Calculated properties

| compound | symmetry | case | functional | density of states within about 0.2 eV of the Fermi energy [states/eV per atom] |
|---|---|---|---|---|
| kotulskite (PdTe) | P63/mmc | (11-20) surface, 10.5 Å film | DFT (LDA) | 0.567 |